We ran HSE06-D3(BJ)//r2SCAN+rVV10 on the reaction Ga(CH3)2* + H* → GaCH3* + CH4(g) (elimination from an adsorbed fragment; the group's CH3 leaves with the other site's H) at two bonded surface atoms (Ge-Ga(CH3)2 and Ge-H) on otherwise passivated Si(110):H surface (1.25 nm² surface cell) (remark: its k-points omit Γ, so the gap may be too wide) and found that its slab LUMO energy relative to vacuum after the reaction step (any gaseous product removed) is -2.72 eV.